The 237Np Mössbauer parameters of Na3Np2HfS6 (C2/m) was studied in DFT-r2SCAN, where its Np Mössbauer shift δ (w.r.t. NpAl2) equals 19 mm/s.

Within r2SCAN+rVV10, the 237Np Mössbauer parameters of K2Np2VS6 (C2/m) is found to have a Np Mössbauer shift δ (w.r.t. NpAl2) of -2 mm/s.